crystal & symmetry & system & theory & electron effective mass m* [m0] \\
\hline
rhombohedral Hf5SiN8 & R-3m & - & vdW-DF-cx & 0.34 \\
ferroelectric NaNO2 & - & +2% uniaxial strain along [010] & PBEsol+D3 & 2.86 \\